DFT results

According to GGA-PBEsol, AlIn<sub>2</sub>N<sub>3</sub> (Imm2) (-1.2% uniaxial strain parallel to [001]) has a strain-induced change in total energy of 0.661 meV atom⁻¹ and a uniaxial tensile stress (negative in compression) of -1.226 GPa.
At the r²SCAN level, NiAs-type SV (P6<sub>3</sub>/mmc) shows a calculated density of 5.199 g/cm³, an average nearest-neighbour interatomic distance of 2.380 Å, a unit-cell parameter a of 3.177 Å, a c-axis length of 6.064 Å and an average V-site bond length (6 nearest neighbors) of 2.380 Å. As measured, SV (P63/mmc) has a density of 4.89 g/cm³ (hexagonal, theoretical density) and a = 3.34, c = 5.78 Å (NiAs type).
According to LDA, Mo<sub>4</sub>SSe<sub>7</sub> (Cm) (+2.4% (100) biaxial strain) has a conduction-band effective mass of 0.71 m0.
At the SevenNet-0 (machine-learned potential) level, Al<sub>2</sub>C<sub>4</sub>Hf<sub>3</sub>Nb<sub>3</sub> (P3m1) (pressurized to 2 GPa) shows an average volume per atom of 14.4 Å³ per atom.
At the GGA-PBE level, Sb2RuFeO6 (C2/m) (at 10 GPa) shows a unit-cell parameter a of 5.772 Å, a length of lattice vector b of 5.281 Å, a c-axis length of 7.621 Å, a calculated density of 7.104 g/cm³, an average nearest-neighbour interatomic distance of 1.948 Å and a shortest Fe–X distance (X in the first shell) of 1.871 Å.
According to revTPSS, BaO<sub>6</sub>SnSrZr (F-43m) has a computed lowest direct band-gap energy E<sub>dir</sub> of 4.499 eV.
According to GGA-PBEsol, In3AlO6 (R3) (+0.75% uniaxial strain along [1-100]) has a unit-cell parameter a of 5.363 Å, a c-axis length of 14.04 Å, a calculated density of 6.694 g/cm³, an average nearest-neighbour interatomic distance of 1.997 Å, a shortest Al–X distance (X in the first shell) of 1.914 Å and a largest Al–ligand distance in the first coordination shell of 1.989 Å.
According to r²SCAN+rVV10, CrNbSi (P-62m) has a DOS within ~0.2 eV of E<sub>F</sub> of 0.496 states/eV per atom.
According to PET-OMAD-S (machine-learned potential), Ba<sub>2</sub>BiO<sub>6</sub>Y (Fm-3m) (in the Ba<sub>2</sub>YNbO<sub>6</sub> lattice) (remark: without LO-TO splitting) has a top zone-centre optical mode of 756 cm⁻¹.
According to GGA-PBE, O<sub>4</sub>SiZr (F-43m) (remark: doubtful: it includes the strain energy of another functional's geometry) has a formation energy per atom of -2.96 eV atom⁻¹. Experimentally, O4SiZr (zircon, I41/amd) has a formation enthalpy of -2031.5 kJ/mol (298 K).
According to HSEsol, a 2D sheet of MoS<sub>6</sub>W has a computed energy band gap of 0.00 eV.
At the PBE0 level, cubic SrTiO3 (Pm-3m) (at 6 GPa) shows a computed energy band gap of 4.09 eV. When SrTiO3 (perovskite, Pm-3m) at ambient pressure is measured, the band gap is 3.3 eV.
At the PET-OMat-S (machine-learned potential) level, hexagonal O<sub>3</sub>W (P6/mmm) (+1.5% [11-20]/[1-100] shear strain) shows a strain-induced change in total energy of 1.532 meV atom⁻¹ and a σ<sub>shear</sub> of 2.083 GPa.
According to GGA-PBE, GeO<sub>6</sub>SnZn<sub>2</sub> (R3) has a computed lowest direct band-gap energy E<sub>dir</sub> of 1.219 eV.
At the rSCAN level, LiTlCl3 (Fm-3m) shows a formation energy per atom of -1.06 eV atom⁻¹.
At the GGA-PBEsol level, CHfN<sub>2</sub>Ti<sub>2</sub> (P-3m1) shows a calculated density of 8.467 g/cm³, an average nearest-neighbour interatomic distance of 2.161 Å, a unit-cell parameter a of 3.088 Å, a c-axis length of 7.465 Å and an average Ti-site bond length (6 nearest neighbors) of 2.167 Å.
At the r²SCAN level, GaAl2P3 (P3m1) shows a lowest zone-center optical phonon frequency (negative if imaginary) of 87.48 cm⁻¹ and a relative permittivity ε<sub>r</sub> (electronic contribution, averaged over directions) of 7.977.
At the PET-OMAD-S (machine-learned potential) level, CuK<sub>2</sub>Sb (Cmcm) (+2% (001) biaxial strain) shows a strain-induced change in total energy of 2.486 meV atom⁻¹ and a ⟨σ<sub>∥</sub>⟩ (tension positive) of 0.622 GPa.
At the LDA (VWN) level, S<sub>4</sub>VZr (P-3m1) shows a computed energy band gap of 0.00 eV.
According to GGA-PBE, PbPdPtSb (P3m1) has a DOS within ~0.2 eV of E<sub>F</sub> of 0.446 states/eV per atom and an average Fermi velocity of 7.635 10⁵ m/s.
According to SevenNet-0 (machine-learned potential), HfN<sub>4</sub>Zr<sub>3</sub> (C2/m) (+1.6% uniaxial strain parallel to [010]) has an average volume per atom of 12.2 Å³ per atom.
According to r²SCAN, In2AlP2As (P3m1) has a computed lowest direct band-gap energy E<sub>dir</sub> of 1.115 eV.
According to GFN1-xTB (tight binding), CN<sub>3</sub>Ti<sub>4</sub> (Pm-3m) (pressurized to 2.5 GPa) has a lowest zone-center optical phonon frequency (negative if imaginary) of 212.9 cm⁻¹.
At the Stillinger-Weber (force field) level, Cd<sub>3</sub>Hg<sub>3</sub>Se<sub>2</sub>Te<sub>4</sub> (P3m1) shows a lowest zone-center optical phonon frequency (negative if imaginary) of 22.36 cm⁻¹.